DFT results

At the ωB97M-V//r²SCAN+rVV10 level, the reaction Hf(MeCp)2Me(OMe) → Hf(MeCp)2(OMe)* + Me* (opening one of the surface's Si-O bonds; Hf(MeCp)2Me(OMe) = methoxo(methyl)bis(methylcyclopentadienyl)hafnium) on dried amorphous SiO2, with strained, exposed Si and 1.4 free OH per nm² (1.45 nm² cell) (remark: not checked against measurements; one patch of a glass that a learned potential made; the slab has a lower form) shows a ΔE, separated reactants → adsorbed products, annealed surface of -3.55 eV. At the transition-state theory on HSE06-D3(BJ)//r²SCAN+rVV10 level, (cyclopentadienyl)tris(dimethylamido)zirconium adsorbed on a full inhibitor layer of butanethiol (bound by BuSH + OH* → C4H9S* + H2O; 3.3 per nm²) on amorphous HfO₂ surface with an OH density of 6.7 nm⁻² (1.19 nm² supercell) (remark: not checked against measurements; one patch of a glass that a learned potential made; with estimated vibrations) shows an Arrhenius activation energy of molecular desorption at 250 °C of 0.71 eV, a log10[k_des,mol (s⁻¹)] at 150 °C of 10.5 and a log10[k_des,mol (s⁻¹)] at 250 °C of 12.1. At the optB88-vdW//r²SCAN+rVV10 level, the reaction Hf(OtBu)4 → Hf(OtBu)3* + OtBu* (Hf(OtBu)4 = tetrakis(tert-butoxo)hafnium) on clean TiN(100) (1.78 nm² supercell) (remark: r2SCAN+rVV10 missed its lab check on barriers; crowded by its periodic images) shows an E_TS − E_IS, with the adsorbed state as initial state (IS) of 1.74 eV and an E_TS relative to the separated reactants of -1.72 eV. At the rev-vdW-DF2//r²SCAN+rVV10 level, the reaction Ru(EtCp)2 → C14H17Ru* + H* (by C-H scission; Ru(EtCp)2 = bis(ethylcyclopentadienyl)ruthenium) at a full inhibitor layer of butyl(dimethylamino)dimethylsilane (bound by SiMe2(nBu)(NMe2) → SiC8H20N* + ½ H2; 1.9 per nm²), less one molecule per cell, on clean Ru(0001) (1.57 nm² supercell) (remark: not checked against measurements; an unconfirmed saddle; the inhibitors move aside, over an unknown barrier) shows an E_TS relative to the separated reactants of 0.12 eV, an E_TS − E_IS, with the adsorbed state as initial state (IS) of 0.76 eV and a ΔE_TS, inhibited minus uninhibited surface, each at its best site of 1.96 eV. At the transition-state theory on optB88-vdW//r²SCAN+rVV10 level, the reaction MoCp2H2 → C10H11Mo* + H* (by C-H scission; MoCp2H2 = bis(cyclopentadienyl)dihydridomolybdenum) at a full inhibitor layer of butanethiol (bound by BuSH → C4H9S* + ½ H2; 6.1 per nm²) on clean W(110) (lateral cell area 1.48 nm², under 10 Pa of gas) (remark: not checked against measurements; from a constrained structure, not a true saddle; with estimated vibrations) shows an Arrhenius activation energy of the reaction from the adsorbed state at 250 °C of 6.08 eV, a log10(k/s⁻¹) from the adsorbed state at 250 °C of -46.3 and a log10 of the reactive uptake coefficient at 250 °C of -59.7. At the transition-state theory on r²SCAN+rVV10 level, tricarbonyl(1,3-cyclohexadiene)ruthenium adsorbed on a full inhibitor layer of aniline (bound by aniline → C6H6N* + ½ H2; 5.4 per nm²) on clean Cu(111) (lateral cell area 1.48 nm², under 10 Pa of gas) (remark: not checked against measurements; with estimated vibrations) shows a log10 of the equilibrium fractional coverage by the intact molecule at 250 °C, ignoring reactions of -10.6.